| compound | space group | system | theory | calculated minimum direct band gap [eV] | E(ε) − E(0) [meV atom⁻¹] | σ_uniaxial (tensile > 0) [GPa] |
|---|---|---|---|---|---|---|
| scandium indium aluminum nitride ScIn3AlN5 | R3m | uniaxial strain ε = +3% along [1-100] | HSE06 | 1.376 | 6.776 | 5.164 |